Calculated properties

Formula	Symmetry	Case	Functional	Remark	Work function [eV]
CoNi2	-	(001) surface slab, about 12 Å thick ({111} on the underlying cubic axes)	TASK	-	4.73
Pd6SnTe2	P-62m	(10-10) surface, 19.3 Å film	HSE06 hybrid DFT	-	4.61
TaGa2Al	I4/mmm	(100) facet, 15.2 Å film	optB88-vdW	-	4.50
VCr	Cmmm	(010) facet, 6.2 Å film	DFT (PBEsol)	-	4.96
ZrPdAg	P63/mmc	(11-20) facet, 7.1 Å film	DFT-LDA	-	3.93
Hf2Ni4ZnGa	P-3m1	(11-20) surface, 10.1 Å film	r²SCAN+rVV10	-	4.54
MgPd3P	P21/m	(010) facet, 7.8 Å film	r²SCAN+rVV10	-	4.59
ScV2	I4/mmm	(101) surface, 9.0 Å film	HSE06 hybrid DFT	-	3.54
MgAg3	-	(0001) surface slab, about 7 Å thick, with Cu for the outermost Ag	HISS	-	3.91
IrGe	Pnma	(110) surface, 4.5 Å film	DFT (PBEsol)	-	4.82
CaRhBi	Pnma	(100) facet, 14.6 Å film	HSE06 hybrid DFT	-	4.12
La6GeSe5	C2/m	(010) surface, 19.3 Å film	HISS	-	2.31
WCo2Ni	-	(100) surface slab, about 9 Å thick ({110} on the underlying tetragonal axes), with Ir for the outermost Co	DFT-LDA	-	4.91
Hf4InC2As	P-6m2	(11-20) facet, 8.3 Å film	HSE06 hybrid DFT	-	3.55
HfTiMnRh	-	(110) film, about 9 Å thick, with Co for the outermost Mn	HISS	-	4.37
GeTe	-	(100) surface slab, about 12 Å thick, with Cd for the outermost Ge	DFT-LDA	doubtful	4.93